Relaxed structures from a DFT study of Cl on Te's site next to a vacancy of Cd in CdTe (F-43m)

They can include metastable forms, forms that only their symmetry keeps from distorting, and reference structures, such as a clean host or a free molecule. Many lattices were held, and may come from another functional. Learned potentials proposed many of the starting structures, and made any amorphous part.

A supercell with the defect (31 Cd, 1 Cl and 31 Te atoms, charge -1), relaxed in r2SCAN:
63
Lattice="0 0 13.1147 0 13.1149 0 -13.1149 0 0" pbc="T T T"
Cd -6.533 0.02 0.028
Cd -9.803 3.3 0.016
Cd -9.856 9.812 0.028
Cd -0.021 13.082 0.015
Cd -6.485 6.701 0.128
Cd -3.421 9.765 0.128
Cl -1.353 4.631 1.357
Te -11.46 1.624 1.621
Te -8.171 4.927 1.648
Te -1.648 11.45 1.648
Te -4.905 1.695 1.683
Te -11.531 8.184 1.683
Te -8.169 11.448 1.652
Te -4.739 8.018 1.845
Cd -6.464 9.743 3.208
Cd -13.082 3.246 3.272
Cd -9.818 6.563 3.276
Cd -9.819 13.097 3.279
Cd -3.284 13.097 3.276
Cd -6.511 3.392 3.406
Cd -0.113 9.79 3.406
Te -4.775 5.087 4.756
Te -1.808 8.053 4.755
Te -8.201 1.652 4.919
Te -1.685 1.7 4.903
Te -11.536 4.964 4.903
Te -8.187 8.2 4.928
Te -11.488 11.48 4.919
Te -4.921 11.466 4.928
Cd -0.033 0.032 6.525
Cd -9.868 3.312 6.525
Cd -3.425 3.397 6.493
Cd -6.48 6.482 6.468
Cd -0.118 6.704 6.493
Cd -3.203 9.758 6.468
Cd -6.555 0.01 6.553
Cd -9.846 9.834 6.553
Te -11.483 1.646 8.189
Te -4.911 1.653 8.205
Te -8.181 4.92 8.181
Te -1.654 4.933 8.164
Te -11.49 8.19 8.205
Te -4.926 8.205 8.18
Te -8.196 11.475 8.204
Te -1.641 11.46 8.181
Cd -9.842 0.006 9.832
Cd -0.029 3.308 9.794
Cd -9.819 6.563 9.822
Cd -3.289 6.568 9.808
Cd -6.553 9.832 9.845
Cd -3.284 13.098 9.822
Cd -6.537 3.308 9.859
Cd -0.029 9.816 9.858
Te -8.185 1.638 11.484
Te -1.617 1.629 11.467
Te -11.465 4.895 11.467
Te -4.907 4.965 11.531
Te -8.19 8.184 11.502
Te -1.687 8.186 11.531
Te -11.474 11.463 11.484
Te -4.905 11.468 11.502
Cd -3.287 3.245 13.071
Cd -13.08 6.566 13.071

A supercell with the defect (31 Cd, 1 Cl and 31 Te atoms, charge -1), relaxed in HSE06:
63
Lattice="0 0 13.1147 0 13.1149 0 -13.1149 0 0" pbc="T T T"
Cd -6.536 0.015 0.026
Cd -9.802 3.298 0.016
Cd -9.851 9.815 0.026
Cd -0.019 13.081 0.015
Cd -6.484 6.697 0.128
Cd -3.418 9.763 0.128
Cl -1.349 4.628 1.353
Te -11.461 1.625 1.621
Te -8.172 4.927 1.649
Te -1.648 11.451 1.649
Te -4.906 1.692 1.68
Te -11.528 8.185 1.679
Te -8.174 11.453 1.653
Te -4.751 8.03 1.84
Cd -6.47 9.749 3.211
Cd -13.08 3.244 3.277
Cd -9.821 6.562 3.277
Cd -9.821 13.1 3.283
Cd -3.283 13.099 3.277
Cd -6.506 3.392 3.404
Cd -0.114 9.785 3.403
Te -4.785 5.085 4.767
Te -1.807 8.063 4.765
Te -8.199 1.653 4.918
Te -1.681 1.697 4.905
Te -11.533 4.96 4.905
Te -8.19 8.2 4.927
Te -11.489 11.478 4.917
Te -4.921 11.469 4.927
Cd -0.03 0.027 6.528
Cd -9.863 3.308 6.529
Cd -3.421 3.398 6.491
Cd -6.485 6.487 6.475
Cd -0.119 6.699 6.49
Cd -3.208 9.763 6.474
Cd -6.555 0.009 6.553
Cd -9.846 9.834 6.553
Te -11.481 1.645 8.189
Te -4.911 1.654 8.203
Te -8.185 4.921 8.184
Te -1.654 4.933 8.166
Te -11.491 8.19 8.202
Te -4.925 8.204 8.184
Te -8.196 11.475 8.203
Te -1.643 11.464 8.184
Cd -9.841 0.005 9.833
Cd -0.027 3.306 9.792
Cd -9.822 6.565 9.824
Cd -3.287 6.565 9.812
Cd -6.554 9.832 9.845
Cd -3.286 13.101 9.824
Cd -6.54 3.305 9.854
Cd -0.026 9.819 9.854
Te -8.185 1.638 11.483
Te -1.615 1.629 11.466
Te -11.465 4.894 11.466
Te -4.909 4.961 11.528
Te -8.189 8.185 11.501
Te -1.683 8.188 11.528
Te -11.474 11.464 11.483
Te -4.906 11.468 11.501
Cd -3.292 3.239 13.066
Cd -13.075 6.571 13.066

A supercell with the defect (31 Cd, 1 Cl and 31 Te atoms, charge -1), relaxed in PBEsol:
63
Lattice="0 0 13.1147 0 13.1149 0 -13.1149 0 0" pbc="T T T"
Cd -6.535 0.017 0.028
Cd -9.798 3.297 0.014
Cd -9.853 9.814 0.028
Cd -0.017 13.078 0.013
Cd -6.488 6.696 0.128
Cd -3.417 9.768 0.129
Cl -1.298 4.576 1.308
Te -11.448 1.612 1.615
Te -4.906 1.693 1.681
Te -8.173 4.928 1.651
Te -11.529 8.185 1.681
Te -8.178 11.457 1.653
Te -1.649 11.453 1.65
Te -4.765 8.045 1.85
Cd -6.486 9.765 3.218
Cd -13.064 3.229 3.264
Cd -9.823 6.563 3.278
Cd -9.821 13.099 3.289
Cd -3.283 13.102 3.277
Cd -6.52 3.383 3.4
Cd -0.105 9.798 3.4
Te -4.811 5.081 4.781
Te -1.802 8.088 4.779
Te -8.202 1.651 4.924
Te -1.683 1.701 4.903
Te -11.536 4.961 4.904
Te -8.193 8.202 4.93
Te -11.487 11.481 4.924
Te -4.922 11.472 4.93
Cd -0.032 0.032 6.526
Cd -9.869 3.311 6.527
Cd -3.422 3.394 6.495
Cd -6.502 6.489 6.489
Cd -0.115 6.701 6.494
Cd -3.21 9.781 6.489
Cd -6.556 0.012 6.557
Cd -9.848 9.835 6.557
Te -11.482 1.645 8.188
Te -4.913 1.654 8.206
Te -8.191 4.919 8.19
Te -1.659 4.938 8.162
Te -11.491 8.192 8.205
Te -4.928 8.206 8.184
Te -8.195 11.474 8.206
Te -1.641 11.47 8.189
Cd -9.842 0.005 9.832
Cd -0.03 3.309 9.784
Cd -9.821 6.571 9.825
Cd -3.29 6.569 9.813
Cd -6.554 9.833 9.848
Cd -3.292 13.099 9.825
Cd -6.54 3.307 9.856
Cd -0.028 9.819 9.856
Te -8.182 1.636 11.483
Te -1.607 1.617 11.454
Te -11.453 4.886 11.454
Te -4.91 4.964 11.529
Te -8.188 8.185 11.504
Te -1.685 8.188 11.53
Te -11.472 11.461 11.483
Te -4.906 11.467 11.504
Cd -3.289 3.219 13.044
Cd -13.055 6.568 13.044

A supercell with the defect (31 Cd, 1 Cl and 31 Te atoms, charge -1), relaxed in RPBE:
63
Lattice="0 0 13.1147 0 13.1149 0 -13.1149 0 0" pbc="T T T"
Cd -6.53 0.018 0.031
Cd -9.807 3.299 0.015
Cd -9.854 9.809 0.03
Cd -0.02 13.086 0.014
Cd -6.462 6.719 0.163
Cd -3.44 9.741 0.163
Cl -1.419 4.698 1.421
Te -11.468 1.633 1.629
Te -8.165 4.925 1.646
Te -1.645 11.444 1.645
Te -4.915 1.697 1.694
Te -11.533 8.194 1.694
Te -8.152 11.431 1.659
Te -4.664 7.943 1.919
Cd -6.435 9.715 3.2
Cd -13.101 3.265 3.281
Cd -9.816 6.559 3.273
Cd -9.815 13.093 3.272
Cd -3.279 13.095 3.272
Cd -6.501 3.411 3.425
Cd -0.132 9.78 3.424
Te -4.713 5.142 4.685
Te -1.864 7.991 4.683
Te -8.197 1.657 4.918
Te -1.699 1.707 4.91
Te -11.543 4.978 4.91
Te -8.181 8.198 4.926
Te -11.494 11.475 4.917
Te -4.918 11.46 4.925
Cd -6.454 6.469 6.441
Cd -3.191 9.732 6.44
Cd -0.037 0.038 6.522
Cd -9.875 3.316 6.522
Cd -3.451 3.421 6.477
Cd -0.142 6.73 6.476
Cd -6.551 0.009 6.552
Cd -9.845 9.831 6.552
Te -11.485 1.648 8.191
Te -4.908 1.661 8.202
Te -8.169 4.925 8.165
Te -1.656 4.935 8.151
Te -11.498 8.187 8.201
Te -4.925 8.204 8.169
Te -1.646 11.447 8.164
Te -8.191 11.471 8.204
Cd -9.84 0.005 9.828
Cd -0.035 3.314 9.794
Cd -9.814 6.56 9.819
Cd -3.286 6.565 9.803
Cd -6.548 9.827 9.848
Cd -3.28 13.092 9.82
Cd -6.54 3.313 9.861
Cd -0.034 9.819 9.861
Te -8.184 1.635 11.485
Te -1.624 1.636 11.472
Te -11.472 4.902 11.472
Te -4.918 4.98 11.532
Te -8.177 8.174 11.514
Te -1.701 8.197 11.533
Te -11.472 11.463 11.484
Te -4.895 11.455 11.514
Cd -3.305 3.256 13.079
Cd -13.092 6.583 13.079
